Ca6YSe8 (space group Fm-3m); r²SCAN+rVV10; bulk modulus: 46 GPa